r2SCAN predicts that orthorhombic Cs₂PdTe₂ (Immm) has a hole effective mass (harmonic mean over directions) of 0.811 m₀.